Calculated properties

Within PBE+D3, LiCuInGaO4 [P3m1] is found to have an average volume per atom of 13 Å^3/atom.
the Al2As5Ga2In(100) surface [#119] (d_slab = 6.1 Å) was studied in revPBE+D3(BJ) (remark: doubtful: the gap is so narrow that the bands may be crossed or inverted), where its theoretical E_g (direct) equals 0.685 eV.
Within r2SCAN, wurtzite InSb is found to have a heat of formation of -0.2 eV per atom. When InSb (cubic, F-43m) is measured, the formation enthalpy is -30.5 kJ/mol (298 K).
Within PBEsol, a neutral vacant carbon site (site 1 of 2) in C3Hf2Ta [#71] (30-atom host supercell) is found to have a DOS within ~0.4 eV of E_F of 0.222 states/eV per atom.
Within r2SCAN, a neutral O vacancy (next to 2 Ta and 1 W) in WTaO4 [P-421m] (24-atom cell) is found to have a DOS within ~0.4 eV of E_F of 0.361 states/eV per atom.
GeMoSi5W2 [#8] was studied in PBE, where its DOS within ~0.2 eV of E_F equals 0.099 states/eV per atom.
Within PBE, zinc blende BeSe is found to have a theoretical band gap E_g of 2.7 eV. Measurements on it find a band gap of 4.3 eV (adamantine, 300 K).
the AsGaInP(11-20) surface [#160] (d_slab = 12.4 Å) was studied in PBE, where its VBM depth below vacuum equals 5.1 eV.